Simulation summary

compound; symmetry; case; method; remark; result
Ag₂Hg; Immm, No. 71; (031) face; r²SCAN; -; specific surface energy 0.7 J m-2
NiPd₄In₅; P4/mmm, No. 123; -; r²SCAN; -; formation enthalpy -0.5 eV/atom
NaZnAlS₃; Cc, No. 9; -; r²SCAN; -; "G-modulus 21 GPa; E 57 GPa"
wolframite-type iron(II) tungstate; -; -; r²SCAN with the gap of HSE06, with independent particles; -; "film k at 193 nm 1.05; index of refraction of the film at 193 nm 2.56"
LiTa₈W₄N₁₆; P4/mmm, No. 123; -; r²SCAN; -; cell volume per atom 11 Å³/atom
RaMg₂P₂; P-3m1, No. 164; temperature: 300, grain: 50; Boltzmann equation in PET-MAD, on a structure that the potential relaxed and DFT didn't; -; mean LTC in 50 nm grains at 300 K from Boltzmann transport calculations using a machine-learned force field 2.66 W/m-K
HgBe₂Te₃; Fdd2, No. 43; temperature: 300; r²SCAN; -; "isotope-pure κ_ph at T = 300 K, averaged over directions (BTE, r2SCAN) 2.34 W/m-K; four-phonon contribution to the total scattering rate of heat-carrying phonons at 300 K (BTE, r2SCAN) 12.2 %; Λ at κ_cum/κ_L = 0.5 (r2SCAN phonon BTE, 300 K) 164.1 nm"
Hf2TaRe3; P4332; -; r²SCAN; -; formation enthalpy -0.4 eV/atom
TlBaCuO₂; Pnma, No. 62; -; r²SCAN+U; -; total magnetic moment per atom 0.0 Bohr magnetons per atom
Zn4B6O12Se; I-43m; (310) surface; r²SCAN; may be polar; specific surface energy 1.3 J m-2
LiTiVN₃; Imm2, No. 44; -; PBEsol; -; "D_calc 4.78 g/cm³; formation energy with respect to competing phases 32 meV atom⁻¹; D(E_F) 0.30 per eV per atom"
ZnAl₃As₃S; Pmn2₁, No. 31; -; HSEsol; -; "calculated E_g^dir 2.33 eV; calculated E_g^SOC 2.29 eV; D_calc 3.86 g/cm³; formation energy with respect to competing phases 35 meV atom⁻¹"
LiAlAs2; Pca21; -; r²SCANh; -; calculated E_g 2.0 eV
Sn₃SbTe₂; Immm, No. 71; -; r²SCAN+rVV10; -; "G-modulus 25 GPa; E 65 GPa"
GaAl₃Sb₄; P-43m, No. 215; temperature: 300; r²SCAN+rVV10; -; "max. principal κ_L (300 K, BTE, r2SCAN) 41.29 W/m-K; isotope-pure κ_ph at T = 300 K, averaged over directions (BTE, r2SCAN) 42.19 W/m-K; four-phonon contribution to the total scattering rate of heat-carrying phonons at 300 K (dispersion-corrected r2SCAN) 17 %; Λ at κ_cum/κ_L = 0.5 (r2SCAN phonon BTE, 300 K) 754.4 nm; phononic thermal conductivity κ_ph parallel to the crystallographic a axis at 300 K from the BTE at the r2SCAN level 41.29 W/m-K; phonon thermal conductivity along b at 300 K from r²SCAN Boltzmann transport calculations 41.29 W/m-K"
GeBrF; Pna21; -; r²SCAN; -; "G-modulus 7 GPa; E 16 GPa"
Cs₂CeO₃; Cmc2₁, No. 36; -; r²SCAN; -; total magnetic moment per atom 0.0 Bohr magnetons per atom
Li₂PdC₆; R-3m, No. 166; -; HSE06; -; calculated E_g 4.1 eV
Mg₃Ga₂Sb₂TeSe₂; Imm2, No. 44; donors: 5, acceptors: 5, bias: 0.3; HSE06 with spin-orbit coupling, on the junction's k-mesh; -; calculated energy gap E_g of the crystal forming the junction (spin-orbit interaction included) 1.63 eV
AgGaOS; P2₁/c, No. 14; -; r²SCAN; -; "D_calc 5.11 g/cm³; formation energy with respect to competing phases 103 meV atom⁻¹; E_coh per atom 3.89 eV/atom"
Al₃BC; P6₃/mmc, No. 194; -; r²SCAN; -; total magnetic moment per atom 0.0 Bohr magnetons per atom
Be₂Ge₃O₈; C2/m, No. 12; -; HSE06; -; calculated E_g^dir 4.08 eV
InGa₂AlBi₂Sb₂; Fmm2, No. 42; (010) face; r²SCAN; -; specific surface energy 0.5 J m-2
SrCaMn₂Bi₂H₂; Pmma, No. 51; -; HSE06; -; "calculated E_g^dir 0.96 eV; D_calc 6.19 g/cm³; formation energy with respect to competing phases -11 meV atom⁻¹"